Computed values

[r2SCAN meta-GGA] VFe3Ni4 [I4/mmm]: σ_abs/V for a small spherical nanoparticle in water at λ = 400–700 nm = 9.7 μm²/μm³, σ_abs/V for a small spherical nanoparticle in water at λ = 700–1350 nm = 3.0 μm²/μm³
[r2SCAN meta-GGA] ordered Ta0.5Nb2.5C2 [C2/m]: elastic constant C46 = -27.8 GPa